La2InSi2 [Pbam]
functional: DFT-r2SCAN
electrons per atom (filled shells, La 5d): 2.2
band centre from the Fermi level (filled shells, La 5d): -2.20 eV
electrons per atom (filled shells, La 4f): 0.2
band centre from the Fermi level (filled shells, La 4f): -1.60 eV
electrons per atom (filled shells, In 5s): 1.3
band centre from the Fermi level (filled shells, In 5s): -5.21 eV

Tl$_2$NpTe$_2$O$_8$ [P$\bar{1}$, No. 2]
functional: r2SCAN+U
electrons per atom (filled shells, Np 5f): 3.6
band centre from the valence band top (filled shells, Np 5f): -1.85 eV
electrons per atom (filled shells, Te 5s): 1.3
band centre from the valence band top (filled shells, Te 5s): -8.25 eV
electrons per atom (filled shells, Te 5p): 1.9
band centre from the valence band top (filled shells, Te 5p): -4.05 eV

Ti3Co4In [R-3m]
functional: DFT-r2SCAN
electrons per atom (filled shells, In 5p): 2.8
band centre from the Fermi level (filled shells, In 5p): -3.28 eV

Fe$_3$Co [C2/m, No. 12]
functional: DFT-r2SCAN
electrons per atom (filled shells, Fe 3d): 6.8
band centre from the Fermi level (filled shells, Fe 3d): -2.50 eV
electrons per atom (filled shells, Co 3d): 7.7
band centre from the Fermi level (filled shells, Co 3d): -2.77 eV

Tl$_5$LaBr$_8$ [I$\bar{4}$, No. 82]
functional: r2SCAN+rVV10
electrons per atom (filled shells, Tl 6s): 1.9
band centre from the valence band top (filled shells, Tl 6s): -3.54 eV
electrons per atom (filled shells, Tl 6p): 0.8
electrons per atom (filled shells, La 5d): 1.6
electrons per atom (filled shells, La 4f): 0.2
band centre from the valence band top (filled shells, La 4f): -1.49 eV

FrPtIO6 [P312]
functional: DFT-r2SCAN
electrons per atom (filled shells, Pt 5d): 7.6
band centre from the valence band top (filled shells, Pt 5d): -3.42 eV
electrons per atom (filled shells, I 5p): 1.5
band centre from the valence band top (filled shells, I 5p): -6.67 eV
electrons per atom (filled shells, O 2p): 4.9
band centre from the valence band top (filled shells, O 2p): -3.20 eV

TlZrTaO$_6$ [P4$_2$nm, No. 102]
functional: DFT-r2SCAN
electrons per atom (filled shells, Ta 5d): 2.3
band centre from the valence band top (filled shells, Ta 5d): -3.75 eV
electrons per atom (filled shells, O 2p): 4.9
band centre from the valence band top (filled shells, O 2p): -2.36 eV

C$_6$H$_4$BClF$_3$NO$_2$ [C2/c, No. 15]
functional: r2SCAN+rVV10
electrons per atom (filled shells, C 2p): 2.5
band centre from the valence band top (filled shells, C 2p): -4.83 eV
electrons per atom (filled shells, H 1s): 0.5
band centre from the valence band top (filled shells, H 1s): -5.80 eV
electrons per atom (filled shells, B 2p): 1.3
band centre from the valence band top (filled shells, B 2p): -4.35 eV

Pd$_{13}$In$_2$ [P$\bar{1}$, No. 2]
functional: DFT-r2SCAN
electrons per atom (filled shells, Pd 4d): 9.3
band centre from the Fermi level (filled shells, Pd 4d): -2.41 eV
electrons per atom (filled shells, In 5s): 1.0
band centre from the Fermi level (filled shells, In 5s): -6.46 eV
electrons per atom (filled shells, In 5p): 1.9
band centre from the Fermi level (filled shells, In 5p): -3.67 eV

Sc$_5$TeSe$_5$ [C2/m, No. 12]
functional: DFT-r2SCAN
electrons per atom (filled shells, Se 4p): 4.8
band centre from the Fermi level (filled shells, Se 4p): -4.35 eV

NiPt2 [I4/mmm]
functional: DFT-r2SCAN
electrons per atom (filled shells, Ni 3d): 8.7
band centre from the Fermi level (filled shells, Ni 3d): -2.31 eV
electrons per atom (filled shells, Pt 5d): 9.0
band centre from the Fermi level (filled shells, Pt 5d): -3.48 eV

Ba2Ti6O11N2 [C2/m]
functional: DFT-r2SCAN
electrons per atom (filled shells, N 2p): 4.1
band centre from the valence band top (filled shells, N 2p): -2.13 eV

Tl$_3$AsS$_4$ [Pnma, No. 62]
functional: r2SCAN+rVV10
electrons per atom (filled shells, S 3p): 4.5
band centre from the valence band top (filled shells, S 3p): -2.30 eV

Y$_2$PdZn$_3$Al$_4$ [P$\bar{4}$m2, No. 115]
functional: DFT-r2SCAN
electrons per atom (filled shells, Al 3p): 2.7
band centre from the Fermi level (filled shells, Al 3p): -3.02 eV

GdBi2O4Cl [P4/mmm]
functional: DFT-r2SCAN
electrons per atom (filled shells, Gd 5d): 1.1
band centre from the valence band top (filled shells, Gd 5d): -2.83 eV
electrons per atom (filled shells, Gd 4f): 7.1
band centre from the valence band top (filled shells, Gd 4f): -2.25 eV
electrons per atom (filled shells, Bi 6s): 1.7
band centre from the valence band top (filled shells, Bi 6s): -8.22 eV

Hf$_3$Cu$_4$Ga$_4$ [Immm, No. 71]
functional: DFT-r2SCAN
electrons per atom (filled shells, Ga 4p): 2.7
band centre from the Fermi level (filled shells, Ga 4p): -2.91 eV